Calculated properties

formula  system  theory  result
gaseous Al(NEt2)2  name: bis(diethylamido)aluminium  ωB97M-V//ωB97X-D3(BJ)  Al 3s share of the orbital emptied by vertical ionization 37 %; Al 3p share of the orbital emptied by vertical ionization 30 %; N 2p share of the orbital emptied by vertical ionization 15 %; C 2p share of the orbital emptied by vertical ionization 5 %; share of the orbital emptied by vertical ionization that lies outside the free atoms' occupied shells 5 %; root-mean-square radius of the orbital emptied by vertical ionization 1.9 Å
gaseous Al(MeCp)  name: (methylcyclopentadienyl)aluminium  ωB97M-V//ωB97X-D3(BJ)  Al 3s share of the orbital emptied by vertical ionization 74 %; Al 3p share of the orbital emptied by vertical ionization 16 %; C 2p share of the orbital emptied by vertical ionization 8 %; root-mean-square radius of the orbital emptied by vertical ionization 1.8 Å
gaseous AlPhCl  name: chloro(phenyl)aluminium  ωB97M-V//ωB97X-D3(BJ)  Al 3s share of the orbital emptied by vertical ionization 35 %; Al 3p share of the orbital emptied by vertical ionization 32 %; C 2p share of the orbital emptied by vertical ionization 12 %; Cl 3p share of the orbital emptied by vertical ionization 9 %; share of the orbital emptied by vertical ionization that lies outside the free atoms' occupied shells 7 %; root-mean-square radius of the orbital emptied by vertical ionization 1.9 Å
gaseous AlMe(AsH3)  name: (arsine)(methyl)aluminium  ωB97M-V//ωB97X-D3(BJ)  Al 3s share of the orbital emptied by vertical ionization 42 %; Al 3p share of the orbital emptied by vertical ionization 25 %; C 2p share of the orbital emptied by vertical ionization 20 %; share of the orbital emptied by vertical ionization that lies outside the free atoms' occupied shells 4 %; root-mean-square radius of the orbital emptied by vertical ionization 1.9 Å
gaseous AlCl(AsH3)  name: (arsine)chloroaluminium  ωB97M-V//ωB97X-D3(BJ)  Al 3s share of the orbital emptied by vertical ionization 56 %; Cl 3p share of the orbital emptied by vertical ionization 15 %; Al 3p share of the orbital emptied by vertical ionization 12 %; As 4p share of the orbital emptied by vertical ionization 8 %; root-mean-square radius of the orbital emptied by vertical ionization 2.1 Å
gaseous AlCl(NCO)  name: chloro(isocyanato)aluminium  ωB97M-V//ωB97X-D3(BJ)  Al 3s share of the orbital emptied by vertical ionization 48 %; Al 3p share of the orbital emptied by vertical ionization 22 %; Cl 3p share of the orbital emptied by vertical ionization 13 %; N 2p share of the orbital emptied by vertical ionization 5 %; share of the orbital emptied by vertical ionization that lies outside the free atoms' occupied shells 6 %; root-mean-square radius of the orbital emptied by vertical ionization 1.8 Å
gaseous Al(NH2)2  name: diamidoaluminium  ωB97M-V//ωB97X-D3(BJ)  Al 3s share of the orbital emptied by vertical ionization 43 %; Al 3p share of the orbital emptied by vertical ionization 32 %; N 2p share of the orbital emptied by vertical ionization 8 %; N 2s share of the orbital emptied by vertical ionization 5 %; H 1s share of the orbital emptied by vertical ionization 5 %; share of the orbital emptied by vertical ionization that lies outside the free atoms' occupied shells 7 %
gaseous Al(NMe2)2  name: bis(dimethylamido)aluminium  ωB97M-V//ωB97X-D3(BJ)  Al 3s share of the orbital emptied by vertical ionization 37 %; Al 3p share of the orbital emptied by vertical ionization 32 %; N 2p share of the orbital emptied by vertical ionization 15 %; N 2s share of the orbital emptied by vertical ionization 4 %; C 2p share of the orbital emptied by vertical ionization 4 %; share of the orbital emptied by vertical ionization that lies outside the free atoms' occupied shells 5 %
gaseous AlCl(OMe)  name: chloro(methoxo)aluminium  ωB97M-V//ωB97X-D3(BJ)  Al 3s share of the orbital emptied by vertical ionization 49 %; Al 3p share of the orbital emptied by vertical ionization 24 %; Cl 3p share of the orbital emptied by vertical ionization 14 %; share of the orbital emptied by vertical ionization that lies outside the free atoms' occupied shells 6 %; root-mean-square radius of the orbital emptied by vertical ionization 1.7 Å
gaseous AlCl2(OH2)  name: aquadichloroaluminium  ωB97M-V//ωB97X-D3(BJ)  Al 3s share of the orbital emptied by vertical ionization 43 %; Al 3p share of the orbital emptied by vertical ionization 24 %; Cl 3p share of the orbital emptied by vertical ionization 21 %; share of the orbital emptied by vertical ionization that lies outside the free atoms' occupied shells 7 %; root-mean-square radius of the orbital emptied by vertical ionization 1.8 Å